- Ni2CoRu (space group P-6m2), (11-20) surface, 6.4 Å thick: DFT (PBEsol) nearest-neighbor distance averaged over all atoms 2.394 angstrom, slab thickness between the outermost nuclei 5.021 angstrom, shortest nearest-neighbor distance 2.312 angstrom
- ZnRuHf2 (space group P4/mmm), (110) surface, 11.4 Å thick: DFT (r2SCAN) nearest-neighbor distance averaged over all atoms 2.748 angstrom, slab thickness between the outermost nuclei 9.231 angstrom, shortest nearest-neighbor distance 2.640 angstrom
- Au5Pd6Fe (space group Cmmm), (010) surface, 17.9 Å thick: DFT (PBEsol) nearest-neighbor distance averaged over all atoms 2.718 angstrom, slab thickness between the outermost nuclei 15.98 angstrom, shortest nearest-neighbor distance 2.623 angstrom
- In2Au4Sb (space group R-3m), (10-11) surface, 9.4 Å thick: DFT (r2SCAN) nearest-neighbor distance averaged over all atoms 2.782 angstrom, slab thickness between the outermost nuclei 8.021 angstrom, shortest nearest-neighbor distance 2.728 angstrom
- Zn5Pd4Hf (space group P4/mmm), (110) surface, 8.7 Å thick: DFT (r2SCAN) nearest-neighbor distance averaged over all atoms 2.603 angstrom, slab thickness between the outermost nuclei 6.722 angstrom, shortest nearest-neighbor distance 2.534 angstrom
- nickel dioxide (NiO2) (space group P63mc), nanosheet, 3-layer: HSE06+D3 nearest-neighbor distance averaged over all atoms 1.846 angstrom, vertical height h between the lowest and highest atoms 11.04 angstrom, average spacing between adjacent layers 4.586 angstrom
- La5Ag4 (space group C2/m), (010) surface, 4.0 Å film: DFT (r2SCAN) nearest-neighbor distance averaged over all atoms 3.037 angstrom, slab thickness between the outermost nuclei 2.831 angstrom, shortest nearest-neighbor distance 2.921 angstrom
- RhTi, slab cut parallel to the (001) plane, ca. 8 Å thick, outermost rhodium exchanged for iridium: DFT (PBEsol) nearest-neighbor distance averaged over all atoms 2.542 angstrom, vertical height h between the lowest and highest atoms 6.631 angstrom, nearest-neighbor distance between a substituted site and the rest of the film 2.493 angstrom
- FeAsTe (space group P21/c), (100) surface, 11.2 Å film: DFT (r2SCAN) nearest-neighbor distance averaged over all atoms 2.375 angstrom, slab thickness between the outermost nuclei 9.682 angstrom, shortest nearest-neighbor distance 2.243 angstrom
- scandium monoxide (ScO) (space group R-3m), (11-20) surface, 4.9 Å thick: DFT (r2SCAN) nearest-neighbor distance averaged over all atoms 2.023 angstrom, slab thickness between the outermost nuclei 3.320 angstrom, shortest nearest-neighbor distance 1.998 angstrom
- zinc-blende ZnTe, (110) surface, 4.3 Å thick: DFT (r2SCAN) nearest-neighbor distance averaged over all atoms 2.568 angstrom, slab thickness between the outermost nuclei 2.597 angstrom, shortest nearest-neighbor distance 2.568 angstrom
- AuZr3Hf3Sb2 (space group P-62m), (10-10) surface, 20.0 Å thick: DFT (r2SCAN) nearest-neighbor distance averaged over all atoms 2.860 angstrom, slab thickness between the outermost nuclei 18.29 angstrom, shortest nearest-neighbor distance 2.680 angstrom
- TeAsI (space group P21/m), nanosheet, 3-layer: HSE06+D3 nearest-neighbor distance averaged over all atoms 2.800 angstrom, vertical height h between the lowest and highest atoms 17.83 angstrom, average spacing between adjacent layers 7.008 angstrom
- NiPt5Ge4 (space group Amm2), (010) surface, 3.5 Å thick: DFT (r2SCAN) nearest-neighbor distance averaged over all atoms 2.354 angstrom, slab thickness between the outermost nuclei 4.427 angstrom, shortest nearest-neighbor distance 2.252 angstrom
- CuAgCa4N2 (space group Amm2), (110) surface, 4.3 Å thick: DFT (r2SCAN) nearest-neighbor distance averaged over all atoms 2.315 angstrom, slab thickness between the outermost nuclei 3.325 angstrom, shortest nearest-neighbor distance 1.768 angstrom
- NbS2Br2 (space group C2/m), nanosheet, 2-layer: HSE06+D3 nearest-neighbor distance averaged over all atoms 2.374 angstrom, vertical height h between the lowest and highest atoms 10.73 angstrom, average spacing between adjacent layers 6.704 angstrom
- HgPb2O2Cl2 (space group C2/m), (010) surface, 7.8 Å thick: DFT (r2SCAN) nearest-neighbor distance averaged over all atoms 2.360 angstrom, slab thickness between the outermost nuclei 5.818 angstrom, shortest nearest-neighbor distance 2.017 angstrom
- AgCuZn2 (space group R-3m), (11-20) surface, 8.2 Å film: DFT (PBEsol) nearest-neighbor distance averaged over all atoms 2.523 angstrom, slab thickness between the outermost nuclei 7.142 angstrom, shortest nearest-neighbor distance 2.412 angstrom
- SnInY (space group P3m1), (11-20) surface, 11.4 Å thick: DFT (r2SCAN) nearest-neighbor distance averaged over all atoms 2.997 angstrom, slab thickness between the outermost nuclei 10.08 angstrom, shortest nearest-neighbor distance 2.860 angstrom
- ZrMnPt2 (space group I-4m2), (100) surface, 5.9 Å film: DFT (PBEsol) nearest-neighbor distance averaged over all atoms 2.672 angstrom, slab thickness between the outermost nuclei 3.898 angstrom, shortest nearest-neighbor distance 2.607 angstrom
- CoSr3C3N3 (space group P63/m), (0001) surface, 10.7 Å thick: hybrid DFT (HSE06) nearest-neighbor distance averaged over all atoms 1.683 angstrom, slab thickness between the outermost nuclei 8.207 angstrom, shortest nearest-neighbor distance 1.229 angstrom
- ordered Ba0.75Sr0.25 (space group Cmcm), (001) surface, 10.3 Å thick: DFT (r2SCAN) nearest-neighbor distance averaged over all atoms 4.249 angstrom, slab thickness between the outermost nuclei 7.043 angstrom, shortest nearest-neighbor distance 4.203 angstrom
- Fe5Al4Si (space group P4/mmm), (110) surface, 8.0 Å film: DFT (PBEsol) nearest-neighbor distance averaged over all atoms 2.423 angstrom, slab thickness between the outermost nuclei 6.499 angstrom, shortest nearest-neighbor distance 2.326 angstrom
- InNi2La2 (space group P4/mbm), (100) surface, 11.3 Å thick: DFT (r2SCAN) nearest-neighbor distance averaged over all atoms 2.692 angstrom, slab thickness between the outermost nuclei 10.29 angstrom, shortest nearest-neighbor distance 2.426 angstrom